1. Mg2CdS3 (space group Cmc21): r²SCAN formation enthalpy -1.38 eV atom⁻¹
2. La₅Si₃ (space group P6₃/mcm, no. 193): r2SCAN+rVV10 formation enthalpy -0.65 eV atom⁻¹
3. ScMo₂O₆ (space group P1̄, no. 2): r2SCAN+U+rVV10 formation enthalpy -2.54 eV atom⁻¹
4. L12 NbZn₃: GGA-PBEsol formation enthalpy -0.18 eV atom⁻¹